Calculated properties

Zn–Ta pair (neutral atoms, isolated), lowest-energy electronic state found / scalar-relativistic r²SCAN / energy of the next electron configuration found above the lowest (1.8 Å apart) 0.28 eV / energy of the next electron configuration found above the lowest (2 Å apart) 0.03 eV / energy of the next electron configuration found above the lowest (2.2 Å apart) 0.10 eV / energy of the next electron configuration found above the lowest (2.4 Å apart) 0.13 eV / energy of the next electron configuration found above the lowest (2.6 Å apart) 0.13 eV
Ag interstitial in hydrogenated amorphous silicon (a-Si:H, 10 at.% H), q = +1 e, averaged over the simulation cells / DD-PBE0 on r²SCAN geometries (remark: not checked against measurements; a learned potential made the glass) / barrier to migrate 10 Å from its lowest site 1.14 eV
(110) face of bare tantalum, ordered monolayer of the phosphonic acid C18H39O3P (R-PO(OH)2 → RPO3H* + ½ H2, R = octadecyl), molecules packed at 3.72 per nm², 2 to a cell / r²SCAN+rVV10 on rev-vdW-DF2 geometries (remark: not checked against measurements) / reaction energy per molecule (from the uncoated surface and the gas, negative if favourable) -4.91 eV / work function of the uncoated surface 5.00 eV
otherwise H-passivated Si(111) surface, reaction Br* + H* → HBr(g) (recombinative desorption) at two neighbouring top atoms (Ge-Br and Ge-H), in-plane supercell area 1.15 nm² / transition-state theory on r²SCAN+rVV10 (remark: this method missed its lab check on barriers; the products lie above the transition state) / log10 of the rate constant of crossing the barrier in s⁻¹ (400 °C) -4.1 / log10 of the rate constant of crossing the barrier in s⁻¹ (600 °C) 0.0 / log10 of the rate constant of crossing the barrier in s⁻¹ (800 °C) 2.5 / log10 of the rate constant of crossing the barrier in s⁻¹ (1000 °C) 4.3
zinc-blende GaAs, native arsenic interstitial (As(i)), charge 0, spin 1/2, about Cs symmetry, nucleus: Ga with 4 As at 2.44 to 2.46 Å, 5.6 Å from the atom with the most spin, mean of 2 alike / PBEsol on HSE06 geometries / net spin on the atom (in its Voronoi cell) 0.015 electrons
gaseous Si(O)Me⁺, cation of: methyloxosilicon / ωB97M-V//ωB97X-D3(BJ) / ground-state spin multiplicity 1
palladium lead arsenide (Pd3Pb2As) in Cmc2_1, r²SCAN geometry, cell setting with c < b < a / r²SCAN+SOC / product ρλ of resistivity and mean free path (constant mean free path, along a) 29.5 ×10⁻¹⁶ Ω m² / product ρλ of resistivity and mean free path (constant mean free path, along b) 23.6 ×10⁻¹⁶ Ω m² / product ρλ of resistivity and mean free path (constant mean free path, along c) 24.1 ×10⁻¹⁶ Ω m² / product ρλ of resistivity and mean free path (constant mean free path, from the conductivity's mean over directions) 25.5 ×10⁻¹⁶ Ω m²
amorphous In-Zn-O with In:Zn = 1:5, O atom (bonded to 2 In and 2 Zn; 3.11 Å from the defect) at an O vacancy holding one H (charge -1; as H on metal; the missing O was bonded to 3 In; nearest metals In at 2.1 Å, In at 2.1 Å, In at 2.3 Å, In at 3.5 Å and Zn at 3.5 Å) / HSE06 on r²SCAN geometries (remark: such values missed their lab check; a learned potential made the glass; it may ionize in a larger cell; metals trap two of the electrons, and in HSE06 such forms are almost never as stable as charge +1; the sign means little, as η is near 1) / quadrupole coupling C_Q of ¹⁷O 1.77 MHz